First-principles data

crystal; symmetry; theory; heat of formation [eV atom⁻¹]
SnCdMg2Se4; Pmm2; GAM; -0.5